Computed values

Within transition-state theory on ωB97M-V//r2SCAN+rVV10, the reaction NH2* + Hacac → acac* + NH3 (Hacac = acetylacetone (enol)) on a-Si<sub>3</sub>N<sub>4</sub> with 4.3 NH<sub>2</sub>/nm² and 4.3 NH/nm² (supercell area 1.16 nm², p<sub>gas</sub> = 10 Pa) (remark: r2SCAN+rVV10 missed its lab check on sticking probabilities; a higher saddle may lie on the way; an upper limit; its edge-sharing tetrahedra may be unusually reactive; one patch of a glass that a learned potential made; the slab has a lower form) is found to have a common logarithm of the net per-site reaction rate in s⁻¹ at 150 °C, competition from other reactions ignored of -4.1, a common logarithm of the net per-site reaction rate in s⁻¹ at 250 °C, competition from other reactions ignored of -3.6, a common logarithm of the net per-site reaction rate in s⁻¹ at 350 °C, competition from other reactions ignored of -3.3 and a common logarithm of the net per-site reaction rate in s⁻¹ at 450 °C, competition from other reactions ignored of -3.1.

Within ωB97M-V//ωB97X-D3(BJ), the gas-phase dissociation CrO2Br2⁻ → CrO2Br + Br⁻ (remark: not checked against measurements; unsure, as CCSD(T) disagrees; the double hybrid and the other functionals disagree) is found to have an energy change on dissociation at 0 K of 3.10 eV.

a lone iridium adatom at an A step on Ir(111) whose edge has nickel in every second site was studied in DFT (PBEsol) (remark: the adatom is metastable, as it's lower once it enters or rearranges the surface; the added element's arrangement is assumed), where its nearest-neighbour distance to Ir at the foot of the step equals 2.50 Å, its Bader charge at the foot of the step equals -0.10 e and its size of the Hirshfeld local spin moment at the step foot equals 0.00 Bohr magnetons.

An Al atom (bonded to 4 O at 1.71 to 1.81 Å; 1.9 Å into the amorphous Al2O3 from the interface) in a stack of Al<sub>2</sub>O<sub>3</sub>-covered, gallium-terminated GaSb(001) was studied in r2SCAN ΔSCF on HSE06 geometries (remark: atoms' shifts narrowly missed their lab check; one small model of the interface; the frozen core made Al's shifts 12% off in test molecules), where its Al 2p CLS vs. mean BE inside a-Al<sub>2</sub>O<sub>3</sub> equals -0.74 eV.

Within rev-vdW-DF2, the band of the umbrella of CH3 bonded to Si (9 modes per cell) on CH<sub>3</sub>-modified Si(111) with one Si–CH<sub>3</sub> bond at every surface Si atom (lateral cell size 1.2 nm²) (remark: not checked against measurements) is found to have an integrated IR absorption intensity per cell, polarised along the surface normal of 42 km/mol.

La-doped polar orthorhombic Hf<sub>0.5</sub>Zr<sub>0.5</sub>O<sub>2</sub> (Pca2₁) with La on 6.25% of cation sites and charge-compensating vacancies on 1.56% of O sites ((001)-oriented film at 0% epitaxial strain, biaxial, one Hf<sub>15</sub>Zr<sub>15</sub>La<sub>2</sub>O<sub>63</sub> special quasirandom structure, uniform switching through the Pbcm phase, oxygen ions passing through the cation planes) was studied in r2SCAN+rVV10 (remark: this method missed its lab check; real films switch at far lower fields), where its intrinsic coercive field from max. dE/dP along the path, forward switching equals 16.6 MV/cm and its intrinsic coercive field for backward switching, from the steepest slope of the energy path equals 15.9 MV/cm.

Within ωB97M-V//ωB97X-D3(BJ), gaseous Ta(SH)⁺ (cation of: (sulfanyl)tantalum) is found to have a ground state multiplicity M of 4.

Within optB88-vdW//r2SCAN+rVV10, an inhibitor layer of 1,3-dimethylimidazol-2-ylidene (bound by IMe → C5H7N2* + ½ H2) on bare Ru(0001) (1.57 nm² cell) (remark: r2SCAN+rVV10 missed its lab check on layers' densities and losses) is found to have a coverage-dependent reaction energy per added molecule (3.8 to 4.4 molecules per nm²) of 1.14 eV.